Simulation summary

MgCp2 adsorbed on β-Si3N4(0001) with 6.0 OH and 6.0 NH per nm² (coverage 0.67 per nm², intact) was studied in r²SCAN+rVV10 (remark: the surface is metastable, as it has a lower form), where its minimum Mg-O distance between adsorbate Mg and surface O equals 2.17 Å, its largest Mg-C bond length change, adsorbed minus free molecule equals 0.192 Å and its largest Δr(C–C) upon adsorption equals -0.015 Å.